HgCdSeTe (No. 156), neutral point defect Cu<sub>i</sub>, 48-atom cell | r2SCAN+D3(BJ) | calculated highest occupied to lowest unoccupied eigenvalue gap 0.000 eV